The (112) surface of Pd4PtSnP (P4/mmm) was studied in GGA-PBE, where its C adsorption energy (PBE) equals 3.29 eV, its CH₃ adsorption energy (PBE) equals 0.61 eV and its ΔE_ads(C*) − ΔE_ads(CH₃*) (DFT-PBE) equals 2.68 eV.